Calculated properties

PBEsol+DMFT gives trigonal Mo3S2Te4 [P3m1] (on the lattice of Sn3S2Te4) a maximum dynamically screened moment of a d shell in the paramagnetic state of 1.727 Bohr magnetons and a maximum equal-time d-shell moment of 2.423 Bohr magnetons.

HSE gives orthorhombic CsAuS [Cmcm] a calculated smallest direct gap of 2.953 eV.

PET-MAD-S 1.6 (machine-learned potential) gives rhombohedral TiNb3CN3 [R3m] (-4.5% biaxial strain in the (10-10) plane) an E(ε) − E(0) of 55.55 meV atom⁻¹ and a mean in-plane normal stress in the tension-positive convention of -19.43 GPa.

LDA predicts that TiNi3Ge2 [P63/mmc] (remark: doubtful: it includes the strain energy of another functional's geometry) has an E_form of -0.52 eV/atom.

PET-OMat-S (machine-learned potential) predicts that CsKCa2Bi2 [P4mm] has a lowest ω_opt(Γ) (< 0 if imaginary) of 41.19 cm^-1.

HSE06+D3 gives monoclinic Al2Te2S3 [C2/m] (on the lattice of Ga2Te2S3) (remark: doubtful) a mh* (harmonic average over directions) of 0.245 m_e.

HSEsol gives monoclinic PbHgS2 [P21/m] a calculated Eg of 1.09 eV.

HSE06@PBE predicts that trigonal Cd5PbS3Se3 [P3m1] has a calculated Eg of 1.69 eV.

HSE06+D3 predicts that trigonal ordered GaTe0.5Se0.5 [P3m1] has a mass density of 5.160 g/cm^3, a mean nearest-neighbor separation of 2.506 Å, an a of 3.923 Å, a c-axis length of 33.41 Å and a mean bond length between the Ga site and its 4 nearest neighbours of 2.536 Å.

SevenNet-0 (machine-learned potential) gives rhombohedral Ni4B [R-3m] a V/N of 10.3 Å3/atom.

r²SCAN predicts that monoclinic SnGa4S7 [Pc] has an electron band mass of 0.38 m_e.

OFR2 gives monoclinic RbAuTeSe2 [C2/c] an electron band mass of 0.36 m_e.

r²SCAN gives monoclinic Co2PtFe8 [C2/m] an E_form of -0.17 eV/atom.

TM predicts that orthorhombic ordered In0.5Al0.5Te [Pnma] has an optical reflectance for 589 nm light of 49.80 %, a RI at 589 nm of 3.398, an Im(ñ) at 589 nm of 2.781, a RI at 193 nm of 1.033 and an Im(ñ) at 193 nm of 2.366.

HSE12s predicts that cubic TiAg [Fd-3m] (remark: doubtful: it includes the strain energy of another functional's geometry) has an energy relative to the R-3m ordering of -135.6 meV atom⁻¹.

GGA-PBEsol gives Hf4AlC2Te [P-6m2] an a of 3.361 Å, a c-axis length of 13.69 Å, a mass density of 11.07 g/cm^3 and a mean nearest-neighbor separation of 2.449 Å.

r²SCAN gives Na2GaBO4 [I-4] a V/N of 10.6 Å3/atom.

r²SCAN gives rhombohedral TiNbC [R3m] (on the lattice of HfTiC) a calculated Eg of 0.00 eV.

mBEEF predicts that tetragonal CeIrAl4Sn2 [P4/mmm] has a magnetic moment per atom of 0.15 μB per atom.

r²SCAN predicts that monoclinic Sc4AsSb2Bi [P2/m] (at 1 GPa) has a longest As–neighbour distance in the first coordination sphere of 2.818 Å and a volume change of -1.347 %.

HSE12s gives Au2InAsSe4 [I-4] a calculated smallest direct gap of 1.283 eV.

optB88-vdW predicts that CoCu [Pm-3m] has a DOS within ~0.2 eV of EF of 0.968 states/eV per atom, a mean Fermi velocity ⟨vF⟩ of 3.017 10⁵ m/s, a near-EF spin polarization of -70.61 % and a largest on-site spin moment of 1.407 Bohr magnetons.

GGA-PBEsol predicts that X2-Y2SiO5 (+2% biaxial strain in the (001) plane, other dimensions held) has an electron band mass of 0.52 m_e.

LDA gives rhombohedral HgInAsSe [R3m] (+3.38% shear strain between [1-100] and [11-20]) an optical reflectance for 589 nm light of 39.17 %, a RI at 589 nm of 3.306, an Im(ñ) at 589 nm of 1.788, a RI at 193 nm of 1.484 and an Im(ñ) at 193 nm of 2.058.